| Crystal | Symmetry | System | Method | Remark | Result |
|---|---|---|---|---|---|
| SnPtMg(10-10) surface | P-62m, No. 189 | slab thickness = 10.7 Å | GGA-PBEsol | - | surface energy σ 1.27 J m⁻² |
| Pd13B2 | P-1 | Ga substituting for B, 1 in 4 | r²SCAN | - | DOS near EF (about ±0.4 eV) 0.992 states/eV per atom |
| 9R-barium ruthenium trioxide | - | substitutional N on the O site (site 1 of 2), 1-in-18 replacement | r2SCAN+D3(BJ)-ATM | doubtful: it includes the strain energy of another functional's geometry | substitution energy 2.32 eV |
| Mg2SrP2O8(10-11) surface | P-3, No. 147 | slab thickness = 7.8 Å | GGA-PBEsol | - | theoretical Eg 4.32 eV |
| RhPt2Bi4 | - | (001) film, about 12 Å thick (on the ordered crystal's own axes), with Sn for the outermost Bi | r²SCAN | - | vacuum work function 4.41 eV |
| FeAl | Pm-3m | Ga substituting for Al, 1 in 16 | optB86b-vdW | - | DOS near EF (about ±0.4 eV) 1.133 states/eV per atom; electron spin polarization in an energy window around EF -45.04 %; net spin magnetisation per cell 10.05 Bohr magnetons; largest single-site spin moment (m_max) 1.248 Bohr magnetons |
| Mn4YSi2(100) surface | Cmmm, No. 65 | slab thickness = 9.6 Å | HSE | - | vacuum work function 4.49 eV |
| chlorothiodithiazyl chloride (N2S3Cl2) | P2_1, No. 4 | - | rVV10 | - | hole eff. mass (directional harmonic avg.) 1.933 m0 |
| SrIn8 | I4/mmm | (100) surface, 19.6 Å film | r2SCAN+D4 | doubtful: the cells may differ in a second way, such as a distortion that only some of them made, so their differences needn't come from the stated change | vacuum work function 3.94 eV |
| Hg3Cd3S4Se2 | P3m1, No. 156 | neutral Cd vacancy defect (next to 3 S and 1 Se), 36-site supercell | GGA-PBEsol | doubtful: the moment doesn't fit the electron count, so bands are partly filled on this k-mesh | net spin magnetisation per cell 0.836 Bohr magnetons; largest single-site spin moment (m_max) 0.084 Bohr magnetons |
| PbCaSr2Se4 | P2/m, No. 10 | - | r²SCAN | - | cell volume per atom 29.5 Å3/atom |
| Cu2NiPd(11-20) surface | R-3m, No. 166 | slab thickness = 3.9 Å | r²SCAN | - | vacuum work function 4.51 eV |